Simulation summary

At the r²SCAN level, RbLiSiF6 (P312, No. 149) shows a nearest neighbours (Si–F) of 1.70 Å, a nearest neighbours (Li–F) of 2.02 Å and a nearest neighbours (Rb–F) of 2.78 Å.

According to r²SCAN, DyNiIn (P-62m, No. 189) has a nearest neighbours (Ni–In) of 2.65 Å and a nearest neighbours (Dy–Ni) of 2.92 Å.

At the r²SCAN level, NiPtZn2 (Pmmn, No. 59) shows a nearest neighbours (Pt–Zn) of 2.57 Å and a nearest neighbours (Ni–Zn) of 2.58 Å.

At the r²SCAN level, HfZr2Ni4Bi2Sb2 (I-42m, No. 121) shows a nearest neighbours (Hf–Ni) of 2.54 Å, a nearest neighbours (Ni–Bi) of 2.63 Å, a nearest neighbours (Ni–Sb) of 2.64 Å and a nearest neighbours (Zr–Ni) of 2.64 Å.

According to r²SCAN, Sc6RuAl (I4/mmm, No. 139) has a nearest neighbours (Sc–Al) of 2.83 Å, a nearest neighbours (Sc–Ru) of 2.83 Å and a nearest neighbours (Sc–Sc) of 3.26 Å.

According to r²SCAN, Y2Pt6CuB (R-3m, No. 166) has a nearest neighbours (Pt–B) of 2.10 Å, a nearest neighbours (Pt–Cu) of 2.52 Å and a nearest neighbours (Y–Pt) of 3.00 Å.

At the r²SCAN+rVV10 level, C15H16N5O3 (P-1, No. 2) shows a nearest neighbours (H–O) of 0.98 Å, a nearest neighbours (C–H) of 1.08 Å, a nearest neighbours (C–O) of 1.22 Å, a nearest neighbours (C–N) of 1.33 Å and a nearest neighbours (N–N) of 1.35 Å.

At the r²SCAN level, Hf2Ga2Al (Fdd2) shows a nearest neighbours (Ga–Al) of 2.53 Å and a nearest neighbours (Hf–Ga) of 2.80 Å.